Computed values

amorphous-phase InGaZnO4, In atom (bonded to 4 O and 1 H; to 5 O without the defect; 1.83 Å from the defect) at an O vacancy holding one H (charge +1; as H on metal; the missing O was bonded to 3 In and 1 Zn; nearest metals Zn at 1.9 Å, In at 2.0 Å, In at 2.4 Å, In at 2.4 Å and Ga at 3.5 Å) by r²SCAN (remark: not checked against measurements; a learned potential made the glass; without the cell's charged background, about 0.2 eV higher per unit of positive charge; with the core hole its sign may differ) => In 1s binding energy shift in the initial-state approximation, relative to the In mean in the pristine film 0.60 eV, defect-induced initial-state shift in the In 1s binding energy of the same atom 0.47 eV
α-quartz SiO2 in P3_221, pair made of C at the Si position and the Na interstitial (C(Si)–Na(i)), q = 0, point group C1 by PBEsol at r2SCAN's lattice => length of the shortest C–O bond at the defect center 1.324 Å